Simulation summary

A surface O atom (bonded to H and 2 Al; donating an H bond to O; 2.5 Å below the adsorbate-free surface's top heavy atom) beside intact adsorbed GaCl3 on Al2O3 (amorphous, 7.2 surface OH per nm²) (coverage 0.90 per nm²) was studied in r2SCAN ΔSCF on r2SCAN+rVV10 geometries (remark: its lab check passed, but had no case like this; one small patch, and a learned potential made the glass; the surface is metastable, as it has a lower form; a bond of the surface opens), where its core-level O 1s binding energy (from the vacuum level of the adsorbate-free surface, calibrated to one measured line) equals 537.99 eV, its core-level O 1s binding-energy shift (relative to the substrate's own line) equals 1.96 eV, its initial-state part of the O 1s shift (relative to the substrate's own line) equals 1.38 eV and its final-state (screening) part of the O 1s shift (relative to the substrate's own line) equals 0.58 eV.